{"compound": "Au2 Ni3 Sn2", "space_group": "#166", "system": "point defect Au_i (q = 0), relative to the pure elements, supercell of 28 atoms", "method": "r2SCAN+rVV10", "E_f [eV]": 1.21}
{"compound": "O9 Pb3 Ti1 Zr2", "space_group": "#38", "system": "point defect Sb_Zr, substituted fraction x = 1/4", "method": "PET-OMAD-S+D3(BJ) (machine-learned potential)", "energy of substitution [eV]": 6.29}
{"compound": "C1 O1 Zr4", "space_group": "#30", "system": "point defect V_C (q = 0), 24-atom simulation cell", "method": "r2SCAN+D3(BJ)", "electronic density of states near the Fermi level (within about 0.4 eV) [states/eV per atom]": 0.662}
{"compound": "Hg1 S2 Te3 Zn4", "space_group": "#8", "system": "point defect Sb_Zn (site 1 of 4), substituted fraction x = 1/12", "method": "hybrid DFT (HSE06)", "calculated largest spacing between adjacent energy levels near the Fermi level [eV]": 0.695, "calculated HOMO-LUMO energy gap ΔEHL [eV]": 0.000, "net magnetic moment of the simulation cell (spin only) [μB]": 1, "largest atomic spin magnetic moment [μB]": 0.288}